Simulation summary

crystal  space group  functional  lowest optical phonon at the zone centre (negative if imaginary) [cm⁻¹]
Hf1 Mo2 N6 Nb3  P3m1, trigonal  PET-OMAD-S (machine-learned potential)  74.43